crystal  system  method  remark  total spin magnetic moment of the cell [Bohr magnetons]  maximum spin magnetic moment on a single atom [Bohr magnetons]
cubic BP  Zn replacing B, 1 of 27 replaced  DFT-HSE06  doubtful  0.250  0.028